Task: estimate the r²SCAN+rVV10 result for a neutral B atom on Ga's site in clean GaAs(111)B-2×2 (1.66 nm² cell).
Answer: mean B–host bond length d_avg at a site in the second atomic layer 2.12 Å, mean length of the B atom's bonds to the host in the fourth atomic layer 2.16 Å and mean B-host bond distance (B in the 6th atomic layer) 2.16 Å